DFT results

formula	space group	case	theory	remark	result
TaVPd2	P4mm, no. 99	-	DFT (PBEsol)	-	density of electronic states g(E) within roughly 0.4 eV on either side of the Fermi level 0.854 states/eV per atom; spin polarization near the Fermi level 3.57 %; max. atomic spin moment m_s 0.101 Bohr magnetons; alloy formation enthalpy from the P4/nmm parent compounds TaPd and VPd 12.00 meV atom⁻¹
ordered CoAl0.75Ga1.25	P-43m, no. 215	-	hybrid DFT (HSE06)	doubtful: it includes the strain energy of another functional's geometry	alloy formation enthalpy from the Fm-3m parent compounds CoAl2 and CoGa2 -4.282 meV atom⁻¹
Ta5Au	Cmmm	(100) surface, 5.1 Å film	HISS	-	work function φ 3.95 eV
LaYAuZn(110) slab	P4mm, no. 99	7.7 Å slab	hybrid DFT (HSE06)	doubtful	density of electronic states g(E) within roughly 0.2 eV on either side of the Fermi level 0.667 states/eV per atom
PtPd5Ag4	P4/mmm, no. 123	-	SCAN+rVV10	-	density of electronic states g(E) within roughly 0.4 eV on either side of the Fermi level 0.784 states/eV per atom
V2Cr3	I4/mmm, no. 139	substitutional Zr on the vanadium site, 1 of 10 replaced	DFT (r2SCAN)	-	density of electronic states g(E) within roughly 0.4 eV on either side of the Fermi level 0.843 states/eV per atom
SnZrNb2S8	P3m1, no. 156	neutral S vacancy (site 3 of 8), 48-atom supercell, referenced to the pure elements	r²SCAN+D3(BJ)-ATM	-	formation enthalpy 3.96 eV
Sr2PdCu4Sb3	C222, no. 21	substitutional Ga on the Sb site (4-fold site), 1 of 9 replaced	DFT (r2SCAN)	-	substitution energy E_sub 0.64 eV